{"compound": "Ba6Bi3Se2", "space_group": "#139", "method": "MACE-MPA-0 (machine-learned potential)", "remark": "without LO-TO splitting", "maximum zone-center phonon frequency (no LO-TO splitting) [cm^-1]": 169}
{"compound": "RbReO4", "space_group": "I41/a", "system": "+2% biaxial strain in the (100) plane", "method": "PBEsol", "remark": "without LO-TO splitting", "maximum zone-center phonon frequency (no LO-TO splitting) [cm^-1]": 978}
{"compound": "Rh8Ge", "space_group": "#139", "method": "PET-MAD-S 1.6 (machine-learned potential)", "remark": "without LO-TO splitting", "maximum zone-center phonon frequency (no LO-TO splitting) [cm^-1]": 221}
{"compound": "Ca2PdGa3Al4", "space_group": "#115", "method": "PBEsol", "remark": "without LO-TO splitting", "maximum zone-center phonon frequency (no LO-TO splitting) [cm^-1]": 347}
{"compound": "MgCd2F6", "space_group": "#162", "method": "CHGNet 0.3.0 (machine-learned potential)", "remark": "without LO-TO splitting", "maximum zone-center phonon frequency (no LO-TO splitting) [cm^-1]": 430}
{"compound": "CeNiMg", "space_group": "#189", "method": "SevenNet-l3i5 (machine-learned potential)", "remark": "without LO-TO splitting", "maximum zone-center phonon frequency (no LO-TO splitting) [cm^-1]": 268}
{"compound": "RbNa2Ag3P2", "space_group": "#166", "method": "PBEsol", "remark": "without LO-TO splitting", "maximum zone-center phonon frequency (no LO-TO splitting) [cm^-1]": 330}
{"compound": "RhBO3", "space_group": "#167", "method": "r²SCAN", "remark": "without LO-TO splitting", "maximum zone-center phonon frequency (no LO-TO splitting) [cm^-1]": 1284}
{"compound": "Li2HgGeS3Se", "space_group": "Cm", "method": "PBEsol", "remark": "without LO-TO splitting", "maximum zone-center phonon frequency (no LO-TO splitting) [cm^-1]": 399}
{"compound": "IrSb", "space_group": "P63mc", "method": "PET-MAD-S 1.6 (machine-learned potential)", "remark": "without LO-TO splitting", "maximum zone-center phonon frequency (no LO-TO splitting) [cm^-1]": 224}
{"compound": "CdZn3S2Te2", "space_group": "#160", "method": "Stillinger-Weber (force field)", "remark": "without LO-TO splitting", "maximum zone-center phonon frequency (no LO-TO splitting) [cm^-1]": 435}
{"compound": "Ga7N2P3As2", "space_group": "#160", "method": "PET-OMAD-S (machine-learned potential)", "remark": "without LO-TO splitting", "maximum zone-center phonon frequency (no LO-TO splitting) [cm^-1]": 584}
{"compound": "InGa6N3As4", "space_group": "R3m", "method": "SevenNet-l3i5 (machine-learned potential)", "remark": "without LO-TO splitting", "maximum zone-center phonon frequency (no LO-TO splitting) [cm^-1]": 496}
{"compound": "C6H4N2Se", "space_group": "#14", "system": "at 6 gigapascals", "method": "PET-OMAD-S+D3(BJ) (machine-learned potential)", "remark": "without LO-TO splitting", "maximum zone-center phonon frequency (no LO-TO splitting) [cm^-1]": 3146}
{"compound": "Na2Li4UO6", "space_group": "#164", "method": "PBEsol+U+D3(BJ)", "remark": "without LO-TO splitting", "maximum zone-center phonon frequency (no LO-TO splitting) [cm^-1]": 761}
{"compound": "CoPtSi2", "space_group": "#26", "method": "PBEsol", "remark": "without LO-TO splitting", "maximum zone-center phonon frequency (no LO-TO splitting) [cm^-1]": 439}